BiInTe2 in R-3m by N12 -> Hill shear modulus 19.96 GPa, Hill Young's modulus EH 48.91 GPa, elastic constant C11 61.33 GPa, elastic constant C12 14.31 GPa, elastic constant C13 20.65 GPa, elastic constant C33 37.49 GPa
Bi2Eu2Yb2O in I4/mmm, SL with (m, n) = (1, 1) by TASK (remark: 4f moments left out) -> magnetization M 2.0 μB/atom
Sc4SnGeS2 in P2/c, 2 + 2 superlattice by DFT-PBEsol -> enthalpy of formation -1.3 eV per atom
NiAuCuIn in P42/mmc by DFT-HSE06 (remark: doubtful: it includes the strain energy of another functional's geometry) -> enthalpy of formation -0.1 eV per atom
Ni2Pd in P-3m1 by DFT-PBEsol -> calculated VBM–CBM gap 0.0 eV
NbHfS2Te2 in P3m1 by DFT (LDA) -> N(E) within ~0.4 eV of EF 0.491 states/eV per atom
2H-AlAuO2 by DFT-PBEsol -> atomic volume 11 Å³/atom
Ti4CN in I-4m2, SL with (m, n) = (1, 1) by CHGNet 0.3.0 (machine-learned potential) -> atomic volume 13 Å³/atom